Task: estimate the r2SCAN result for K2CdSbH (P2_1/m, monoclinic) (remark: doubtful).
Answer: hole effective mass (harmonic mean over directions) 0.433 m₀

Q: What does PBEsol give for Pd substituting for Pt (site 3 of 5) in Mg3CrPt12 (P4/mmm) (1 in 24)?
A: The unit-cell parameter a is 3.889 angstrom, the lattice constant c is 15.62 angstrom, the mean distance between the dopant and its 12 nearest neighbours is 2.771 angstrom and the ΔV/V (per-atom volumes) is -0.044 %.

Q: What does LDA give for the (100) surface of Ca2Ag (I4/mcm) (14.8 Å film) (remark: doubtful: it includes the strain energy of another functional's geometry)?
A: The γ_surf is 1.0 J m-2.

Task: estimate the HSE06 result for InGaS2 (I4/mcm, tetragonal).
Answer: calculated E_g 0.5 eV

Task: estimate the PBEsol result for an aluminum dopant on a zinc site (Al(Zn)) (site 1 of 3) in Ca2PdZn4Si3 (P-4m2, tetragonal) (1 in 12) (remark: doubtful: it relaxed to a cell whose proportions differ from the given one's by over 8%).
Answer: density of states within about 0.4 eV of the Fermi energy 0.298 states/eV per atom

Q: What does HSE06 give for BeZnTe2 (P3m1, trigonal)?
A: The electron band mass is 0.36 m₀.

Q: What does r2SCAN give for the (11-20) surface of MgAcReO6 (P312) (10.5 Å film)?
A: The IP is 6.5 eV.

Q: What does r2SCAN give for the (110) surface of Y2PtIn (P4/mmm) (12.5 Å film)?
A: The average distance from each atom to its closest neighbor is 2.992 angstrom, the slab thickness d between the centres of the outermost atoms is 10.04 angstrom and the separation of the closest pair of atoms is 2.798 angstrom.

Task: estimate the HISS+SOC result for a PtB(100) slab (I4/mmm, tetragonal) (5.7 Å film).
Answer: calculated E_g 0.0 eV

Task: estimate the r2SCAN result for MgPb3S4 (R-3m, rhombohedral).
Answer: heat of formation -0.9 eV atom⁻¹

Task: estimate the mBJ result for CsBiSe2 (R-3m, rhombohedral).
Answer: calculated widest gap in the density of states around E_F 1.579 eV and calculated highest occupied to lowest unoccupied eigenvalue gap 1.579 eV

Q: What does PBEsol give for Nb2AsP (Imm2, orthorhombic)?
A: The mean atomic volume is 16 Å³ per atom.

Q: What does HSE06 give for neutral antisite zirconium on the titanium sublattice (Zr(Ti)) (site 3 of 3) in Zr2Ti3NbN6 (Pm, monoclinic) (24-atom cell, from the pure elements) (remark: doubtful: it includes the strain energy of another functional's geometry)?
A: The energy of formation is 0.1 eV.

Task: estimate the r²SCAN+SOC result for an antimony dopant on a titanium site (Sb(Ti)) (15-fold site) in hexagonal Ti5Si3 (1 in 20).
Answer: ΔE_sub 2.8 eV

Task: estimate the r²SCAN+rVV10 result for the neutral selenium vacancy (V(Se)) (next to 2 Ba, 1 Ca and 3 Sr) in BaSr2CaSe4 (P2/m, monoclinic) (32-atom cell, from the pure elements) (remark: doubtful: it includes the strain energy of another functional's geometry).
Answer: energy of formation 5.1 eV

Q: What does PBEsol give for an aluminum dopant on an indium site (Al(In)) in double perovskite Ca2OsInO6 (1 in 4) (remark: not the ground state)?
A: The largest atomic spin magnetic moment is 1.493 μB.

Q: What does PBEsol give for Cr2FeAl (F-43m, cubic) (remark: doubtful)?
A: The mean atomic volume is 11 Å³ per atom.

Task: estimate the PBEsol result for an IrAuSn4(101) slab (P4/mmm, tetragonal) (3.8 Å film).
Answer: E_vac − E_F 4.2 eV

Q: What does LDA give for a tantalum dopant on a tungsten site (Ta(W)) in MgWRh2 (P4/mmm, tetragonal) (1 in 8)?
A: The density of states within about 0.4 eV of the Fermi energy is 0.583 states/eV per atom.

Task: estimate the r²SCAN-L result for TaRh (P4/nmm, tetragonal) (remark: doubtful).
Answer: Fermi-surface average of v_F 3.621 10⁵ m/s

Q: What does PBEsol give for HgGeS (P3m1)?
A: The lowest optical phonon frequency at Γ (imaginary shown as negative) is 23.63 cm-1.

Q: What does SevenNet-l3i5 (machine-learned potential) give for the neutral vanadium vacancy (Vac(V)) in NbVW (Imma, orthorhombic) (36-atom cell, from the pure elements)?
A: The energy of formation is 2.1 eV.

Task: estimate the HISS result for the (10-11) surface of Mo6Cr7 (R-3m) (8.2 Å film).
Answer: E_vac − E_F 4.3 eV

Task: estimate the PBEsol result for the neutral boron vacancy (V(B)) in Y2Pt2Pd4B (I4/mmm, tetragonal) (36-atom cell, from the pure elements).
Answer: energy of formation -0.1 eV